DFT (PBE) run on VSnSe4, two-dimensional structure finished: E_vac − EF = 5.32 eV
DFT (r2SCAN) run on WS2 (tungsten(IV) sulfide), two-dimensional structure finished: lattice constant a = 3.182 Å, average nearest-neighbor distance ⟨dNN⟩ = 2.410 Å, geometric thickness (center to center of the outermost atoms) = 3.119 Å, smallest first-neighbour distance of tungsten = 2.410 Å, longest W bond length in the first coordination shell = 2.410 Å
PW91 run on CdMnSSe (No. 160) finished: calculated band-gap energy = 0.00 eV
vdW-DF run on Sn2Si3CGe4 (No. 160) finished: atomic volume = 24.2 Å³/atom
DFT (LDA) run on K3W4O12 (No. 229), at 16 GPa (remark: doubtful) finished: density of states within about 0.4 eV of the Fermi energy = 0.157 states/eV per atom
DFT (PBE) run on MgScGaSnN4 (Pm), +1.2% biaxial strain in the (100) plane finished: atomic volume = 13.9 Å³/atom
DFT (PBE) run on ordered Sc0.75Al0.25N (No. 12) finished: calculated direct gap Eg,dir = 1.355 eV
SevenNet-l3i5 (machine-learned potential) run on BaFe2HfO6 (No. 146) finished: bulk modulus B = 109 GPa